When the lead indium oxide Pb3In4O12 (space group R3) is calculated with r2SCAN meta-GGA, the formation energy is -1.41 eV/atom.
We ran r2SCAN meta-GGA on the magnesium cobalt carbide MgCoC (space group Pnma) and found that its formation energy is 0.09 eV/atom.
We ran r²SCAN+rVV10 on GeIn2S5 (space group P63/mmc) and found that its formation energy is -0.48 eV/atom.
We ran r2SCAN meta-GGA on the gold iridium oxide AuIrO4 (space group C2/c) and found that its formation energy is -0.31 eV/atom.
We ran r2SCAN meta-GGA on Ca2Ge2O8 (space group P1) and found that its formation energy is -2.04 eV/atom.
When ZrSi3 (space group Cmcm) is calculated with r2SCAN meta-GGA, the formation energy is -0.39 eV/atom.
When the zinc nickel oxide ZnNi3O4 (space group Pm-3m) is calculated with r²SCAN+U, the formation energy is -1.32 eV/atom.
We ran DFT (PBEsol) on the Nb-V-Co compound NbVCo (space group Imma) and found that its formation energy is -0.20 eV/atom.